Computed values

dielectric-dependent PBE0 run on Si0.8Pr0.2O1.9/GaN gate stack (remark: a learned potential made the glass; 4f levels left out) finished: theoretical band-gap energy of the gate insulator = 8.071 eV
r2SCAN+rVV10 run on orthorhombic Ta5B6(010) deposited on cubic ZnTe(110) finished: d_min (film–substrate) = 2.07 Å
r2SCAN+rVV10 with HSE06 band edges run on C2/m MgV2O6(001) on R-3m RbSmO2(0001) (remark: 4f levels left out) finished: barrier height for holes going from the film to the substrate = -2.72 eV, barrier height for electrons going from the substrate to the film = -3.62 eV
r2SCAN+rVV10 run on F-43m GaP(100) on Pnma BaCO3(101) finished: ideal work of separation = 0.72 J m⁻², d_min (film–substrate) = 1.99 Å, potential step due to the interface dipole = 2.25 eV